First-principles data

ωB97M-V//ωB97X-D3(BJ) predicts that the gas-phase dissociation ScH(NEtMe)2⁻ → Sc(NEtMe)2⁻ + H (remark: not checked against measurements) has a ΔE$_{diss}$(0 K) of 2.89 eV. PBEsol ΔSCF on r2SCAN+rVV10 geometries predicts that a C atom (bonded to H and 2 C, and to Ru of the surface; one of 4 alike) of intact adsorbed phenol on bare RuAl(110) (coverage 1.00 per nm²) (remark: its lab check passed, but had no case like this) has a C 1s BE (vs. E$_{F}$, one-point calibration to experiment) of 284.37 eV. r2SCAN ΔSCF on r2SCAN+rVV10 geometries predicts that a C atom (bonded to H, 2 C and Mg; C-C 1.37 to 1.45 Å, C-Mg 2.52 Å; one of 2 alike) of intact adsorbed MgCp2 on unpassivated germanium (100) in the p(2×2) tilted-dimer structure (surface concentration Γ = 0.78 nm⁻²) (remark: not checked against measurements; partly dissociated, with a bond stretched by over 18%) has an initial-state term of the C 1s core-level shift versus C with H, 2 C and Mg neighbours in MgCp2 vapour of 1.10 eV. RPBE//r2SCAN+rVV10 gives the reaction HBr(g) → HBr(surface, split or whole) on initially bare GaN(10-10), after adsorbing 2.0 HBr per nm² (0.99 nm² cell) (remark: not checked against measurements) a mean differential reaction energy over the range from zero to this coverage of -2.75 eV and a ΔE$_{r}$ averaged over the coverage interval starting at 1.0 nm⁻² and ending at this coverage of -2.91 eV. r2SCAN+rVV10 gives the reaction H(surface) + 1/2 Cl2(g) → Cl(surface) + 1/2 H2(g) on 4H-SiC(000-1) surface with every top-layer C capped by one H, after 3.1 H per nm² are exchanged for Cl (0.98 nm² surface cell) (remark: this method missed its lab check on metals; on the hexagonally stacked one of this polytype's two terraces) a mean differential reaction energy over the range from zero to this coverage of -0.25 eV. DD-PBE0 on HSE06 geometries predicts that Nb on Sn's site next to a vacancy of Sn in rutile SnO2 (P42/mnm) (charge -2, spin 1/2, about C1 symmetry) has a summed spin population Σρ(Nb) of 0.00 electrons, a summed spin population Σρ(O) of 1.01 electrons and a summed spin population Σρ(Sn) of -0.01 electrons. r2SCAN+rVV10 gives the band of the Si-O stretch of OH bonded to Si (the lower in wavenumber of 2 such; one mode per cell) at the reacting site after the step Zn-O-H* + HfCl4 → Zn-O-HfCl3* + HCl (earlier: ZnMe2 binds at O-H and loses Me as CH4, then H2O replaces the grafted group's Me with OH, releasing CH4) on α-cristobalite SiO2(101) with 4.9 single silanols per nm² (1.6 nm² cell) (remark: such values missed their lab check in r2SCAN+rVV10; the product may have lower forms) an ω$_{harm}$ of 875 cm⁻¹ and a harmonic frequency with H replaced by D of 874 cm⁻¹. RPBE//rev-vdW-DF2 predicts that the reaction SiH$_{3}$CH$_{3}$* → CH$_{3}$* + SiH$_{3}$* on Si-terminated C54-TiSi$_{2}$(111) precovered with 3.7 N(CH$_{3}$)$_{2}$ per nm² (surface cell area 1.36 nm²) (remark: not checked against measurements) has a surface reaction energy ΔE, each adsorbate in its own cell of 1.17 eV. r2SCAN predicts that diffusion of the pair of substitutional Cu and a vacancy on Ti sites along the Σ17 (410)[001] symmetric tilt grain boundary in rock-salt TiN (remark: not checked against measurements) has a migration energy along [001] of 2.84 eV, a migration energy along [1-40] of 3.48 eV, an excess migration barrier over bulk for the easiest direction of -0.06 eV and a migration barrier in the easiest direction minus the bulk's, plus the segregation energy of -1.59 eV. B3LYP-D4/C-PCM predicts that the second activated complex formed as H$_{3}$PO$_{4}$ splits the silicon–oxygen bond of Si(OH)$_{3}$-OSi(OH)$_{3}$ (a cluster mimicking SiO$_{2}$) in aqueous solution (2 further explicit waters, etchant at 1 mol/L, associative path; at this point: H transfer) has a Si–O distance to the leaving group of 1.849 Å and an imaginary frequency magnitude of 526 cm⁻¹. DD-r2SCAN gives Ag on Zn's site next to In on Zn's site in wurtzite ZnO (P63mc) (in its lowest form at each charge) (remark: not checked against measurements) a min eig(P$_{ij}$), elastic dipole tensor, q = +1, E$_{F}$ − E$_{VBM}$ = 0 (positive for expansion) of 10.4 eV, a middle of the three eigenvalues of the elastic dipole P, charge state q = +1, Fermi level pinned at the VBM, P > 0 for expansion of 13.7 eV and a largest principal value of the elastic dipole tensor in charge state +1 with the Fermi level at the VBM (positive for lattice expansion) of 18.6 eV. RPBE on r2SCAN+rVV10 geometries gives a wurtzite AlN(0001) capacitor with short-circuited Pt(111) electrodes (8 cation planes thick, fcc Pt strained to fit the film, abrupt single-domain model, with 1 N added for each outermost cation at its top interface, polarized away from the top interface) (remark: not checked against measurements; an electrode reconstructed; an electrode reconstructed in the reference capacitor) an n-type Schottky barrier shift at the top interface with respect to the stoichiometric case of 0.56 eV. LAK on r2SCAN geometries gives an O atom (bonded to 3 In; 3.43 Å from the defect) at interstitial H (charge -1; as a hydroxyl; nearest metals Zn at 2.3 Å, In at 2.5 Å, Zn at 2.5 Å, In at 2.7 Å and In at 3.0 Å) in amorphous In-Ga-Zn-O (In:Ga:Zn = 3:1:1) (remark: such values missed their lab check; a learned potential made the glass; metals trap two of the electrons, and in HSE06 such forms are almost never as stable as charge +1) a ¹⁷O quadrupolar coupling constant C_Q of 3.60 MHz. HSE06-D3(BJ)//r2SCAN+rVV10 gives the reaction Zr(C2H5)* + 3 F* → Zr vacancy + ZrF3(C2H5)(g) at a top Zr atom (originally bonded to 6 F) on amorphous form of ZrF$_{4}$ (1.39 nm² surface cell) (remark: not checked against measurements; one site of one small amorphous model) an E$_{des}$ of the etch product of 2.95 eV. r2SCAN with semicore states predicts that an O atom (bonded to 1 In and 3 Zn at 1.91 to 2.32 Å) in amorphous In-Zn-O with In:Zn = 1:3 (quenched sample no. 7, free of defects) (remark: such values missed their lab check; a learned potential made the glass) has a ¹⁷O quadrupolar coupling constant C_Q of -3.59 MHz. HSE06 predicts that the Ir$_\text{i}$ defect in beta-N$_{4}$Si$_{3}$ (P6$_{3}$/m, #176) (charge -2, spin 1/2, about C3h symmetry, nucleus: N with 3 Si at 1.73 to 1.79 Å, 2.57 Å from the atom with the most spin, mean of 3 alike) (remark: this charge is never the stable one) has an isotropic part of the nitrogen-14 hyperfine tensor of 11.7 MHz, a dipolar hyperfine coupling T of ¹⁴N (A∥ = A$_{iso}$ + 2T) of 3.69 MHz, a ¹⁴N quadrupole coupling constant e²qQ/h of -1.38 MHz, an asymmetry parameter η of 0.28, a net unpaired spin inside the atomic Voronoi polyhedron of 0.068 electrons and a s-orbital spin population in the atom's PAW sphere of 0.005 electrons. HSE06 on r2SCAN+rVV10 geometries gives Sb-doped 2H-WSe$_{2}$ (P63/mmc, 6.25% of Se sites substituted, 2.0×10²¹ cm⁻³) (bulk layered material, ordered neutral dopants, lattice constants fixed at pristine r2SCAN+rVV10 values, SOC neglected) (remark: this method missed its lab check; the sampled k-points may miss some valleys) an optical effective mass of the undoped host with the same number of holes in a jellium background of 0.798 mₑ and an unscreened free-carrier plasma energy of the dopant-free host under p-type jellium doping to the same carrier concentration of 1.87 eV. r2SCAN+rVV10 predicts that the etch step CH2F2(g) → CH2F (on 1 O and 1 Sr) + F (on 2 Sr), with the surface's Ti-O and Sr-O parted (CH2F2 breaking its C-F bond) on pristine SrO-terminated (001) facet of SrTiO$_{3}$ in its tetragonal phase (1.21 nm² surface cell) has an interatomic F-C distance in the activated complex (bond cleaved by the reaction) of 1.66 Å and a minimum possible magnitude of the TS imaginary frequency of 457 cm⁻¹. DD-r2SCAN gives Sn on Ga's site next to a vacancy of O in β-Ga2O3 (C2/m) (on the Ga site with 4 O neighbours at a mean 1.84 Å and the O site with 3 Ga neighbours at a mean 1.91 Å, net spin 1 μB at charge +2 and 0 μB at charge +1, in a metastable form at charge +2) (remark: one charge is never the lowest (negative U); the pair isn't bound at some charges; the host also self-traps holes; such values missed their lab check) a spectral width of the emission at T = 0 K (h⁺ capture, initial q = +1) of 0.47 eV. harmonic transition-state theory on rev-vdW-DF2 predicts that Si$_{3}$H$_{8}$* dissociating to SiH$_{3}$SiH$_{2}$SiH$_{2}$* + H* on Ni/Si-terminated NiSi(111) at 0.6 iPr-dad/nm² (1.54 nm² cell, iPr-dad: 1,4-diisopropyl-1,4-diazabutadiene) (remark: this method missed its lab check on clean surfaces' barriers; getting through the layer probably has a higher barrier; no saddle, as the path falls straight to the products) has a log10 of the backward rate constant in site⁻¹ s⁻¹ at 300 °C and unit coverages of 3.1 and a decadic logarithm of the reactive sticking coefficient at 300 °C in the absence of blocking by the layer of 0.0. HSE06 + a hydrogenic model with r2SCAN's band mass predicts that the Sc$_\text{Cd}$ defect in wurtzite CdS (remark: less sure for a partly filled d or f shell; this method missed its lab check) has a (+1/0) charge transition level above the VBM of 2.20 eV and a (+1/0) charge transition level below the CBM of 0.03 eV. r2SCAN+rVV10 predicts that the band of the bend of OH bonded to Ga (2 modes per cell) at the reacting site before the step O-H* + O-SiH2(NHtBu)* → (O)2SiH2* + tBuNH2 (earlier: SiH2(NHtBu)2 binds at O-H and loses NHtBu as tBuNH2) on amorphous InGaZnO$_{4}$ surface model (OH coverage = 6.9 nm⁻²) (cell area 1.2 nm²) (remark: not checked against measurements; one small patch, and a learned potential made the glass) has an IR intensity per cell from the dynamic dipole normal to the surface of 5.0 km/mol. r2SCAN on HSE06 geometries predicts that the P$_\text{Si}$–B$_\text{Si}$ center in hafnon (HfO$_{4}$Si) (charge -1, spin 1/2, about C1 symmetry, nucleus: O with 1 P at 1.60 Å and 2 Hf at 2.21 to 2.28 Å, 1.6 Å from the atom with the most spin) (remark: this charge is never the stable one) has an oxygen-17 quadrupole coupling constant (QCC) of -5.59 MHz and a net unpaired spin inside the atomic Voronoi polyhedron of 0.021 electrons. r2SCAN with HSE06 band edges gives the Li$_\text{Ba}$ defect in tetragonal BaO$_{3}$Ti (chemical potentials referenced to the elemental phases) (remark: the perfect host is probably unstable at 0 K; not checked against measurements) a formation energy for E$_{F}$ in the middle of the band gap of 3.97 eV and a favored charge state for the Fermi level at the gap center of -1 e. r2SCAN gives a Zn atom (bonded to 4 O; 3.46 Å from the defect) at an O vacancy holding one H (charge +1; as H on metal; the missing O was bonded to 2 Ga and 2 Zn; nearest metals Zn at 1.8 Å, Ga at 1.9 Å, Ga at 2.4 Å, Zn at 2.4 Å and Ga at 3.5 Å) in amorphous In-Ga-Zn-O (In:Ga:Zn = 1:3:6) (remark: such values missed their lab check; a learned potential made the glass) an electric quadrupole interaction constant C_Q(⁶⁷Zn) of -14.5 MHz and an electric field gradient asymmetry parameter of 0.67. DD-PBE0 on HSE06 geometries predicts that the La$_\text{Hf}$–F$_\text{O}$ center in orthorhombic HfO$_{2}$ (Pca2$_{1}$, #29) (charge +1, spin 1/2, on the O site with 3 Hf at a mean 2.10 Å, about C1 symmetry, nucleus: Hf with 7 O at 2.01 to 2.33 Å, 2.09 Å from the atom with the most spin) (remark: a lower, rearranged state exists; the electron may be partly the host's own; the isotropic part lacks core polarization) has an isotropic hyperfine coupling constant of ¹⁷⁷Hf of -23.1 MHz and a dipolar ¹⁷⁷Hf hyperfine coupling constant T (A∥ = a$_{iso}$ + 2T) of -1.01 MHz. PBEsol predicts that Ir substituting for Zr at an ⟨a⟩-type edge dislocation on the prismatic plane in hexagonal Zr (P6$_{3}$/mmc, #194) (Burgers vector b = 1/3⟨11-20⟩, dislocation line ∥ [0001], glide plane (1-100), defect spacing along the line 10.2 Å) (remark: the same calculation in r2SCAN missed its lab check in other metals) has an E$_{b}$ to the dislocation, positive if attractive of 1.25 eV. HSE06 predicts that interstitial oxygen near the SiO$_{2}$-on-Si$_{0.5}$Ge$_{0.5}$(001) interface, Si$_{0.5}$Ge$_{0.5}$ strained to Si (0.1 Å deep in Si$_{0.5}$Ge$_{0.5}$ from interface 1, bonded to 2 Si in the 0 charge state and to 2 Si in the -2 state) (remark: one site in one model; its rebonding leaves an atom further out short of a bond) has a M$_{tot}$ (spin) for charge state -1 of 1 μ_B, a nearest-neighbor distance of the O atom, to Si, charge state -1 of 1.649 Å, a Q(O) from IAO analysis, charge state -1 of -0.91 e and a Hirshfeld spin on the main spin-bearing atom, Si, q = -1 of 0.49 μ_B. LAK on r2SCAN geometries predicts that an O atom (bonded to 4 In at 2.09 to 2.25 Å) in amorphous In2O3 (defect-free, quenched sample 6) (remark: such values missed their lab check; a learned potential made the glass) has a ¹⁷O quadrupolar coupling constant C_Q of -1.72 MHz. LAK with a full core hole on r2SCAN geometries predicts that an O atom (neighbours Ga at 1.78 Å (which has 4 O), In at 2.12 Å (6 O), In at 2.22 Å (6 O)) in amorphous In-Ga-O with In:Ga = 1:2 (melt-quench model no. 8, without defects, 1 eV smearing, energy calibration from the experimental ZnO peak position) (remark: not checked against measurements; a learned potential made the glass) has an O K-edge σ$_{abs}$ at peak 1 of 4 of 0.94 Mb, an O K-edge XANES peak height (absolute cross section, 2nd of 4 peaks) of 0.71 Mb, a σ$_{abs}$ at the 3rd of 4 O K-edge peaks of 0.60 Mb and a σ$_{peak}$ (O K-edge, peak 4 of 4) of 0.36 Mb. r2SCAN gives N diffusion along the Σ11 (113)[1-10] symmetric tilt grain boundary in fcc Cu (remark: this method missed its lab check) an energy difference between substitutional N and the most stable state of N there of 0.75 eV and an energy penalty for interstitial occupancy by N relative to its most stable state there of 0.00 eV. r2SCAN predicts that a Ga atom (bonded to 4 O; 3.61 Å from the defect) at an O vacancy (charge 0; the missing O was bonded to 1 In, 1 Ga and 2 Zn; nearest metals In at 1.5 Å, Zn at 1.8 Å, Ga at 2.0 Å, Zn at 2.5 Å and Ga at 3.6 Å) in amorphous In-Ga-Zn-O (In:Ga:Zn = 1:3:2) (remark: not checked against measurements; a learned potential made the glass; with the core hole its sign may differ) has a Ga 1s binding energy shift without final-state effects, relative to the Ga average in the defect-free film of 0.15 eV and an initial-state chemical shift of the Ga 1s XPS binding energy from the same atom's defect-free value of 0.05 eV.